Calculated properties

Compound & Symmetry & System & Functional & Result \\
\hline
vacancy-ordered double perovskite Rb$_{2}$SnCl$_{6}$ & - & -1.5% uniaxial strain along [110] & MACE-MPA-0 (machine-learned potential) & total energy per atom referenced to zero strain 0.283 meV/atom; uniaxial stress (+ tensile, − compressive) -0.198 GPa \\
hexagonal CdTe & - & +0.75% shear strain between [0001] and [1-100] & Stillinger-Weber (force field) & total energy per atom referenced to zero strain 0.085 meV/atom; τ 0.106 GPa \\
In2GaP3 & I-4m2 & -2% biaxial strain in the (001) plane & r2SCAN & total energy per atom referenced to zero strain 6.804 meV/atom; mean biaxial stress (tension positive) -2.318 GPa \\
hexagonal Ti & P6/mmm, #191 & +1% biaxial strain in the (10-10) plane & PET-OMAD-S (machine-learned potential) & total energy per atom referenced to zero strain 1.980 meV/atom; mean biaxial stress (tension positive) 1.873 GPa \\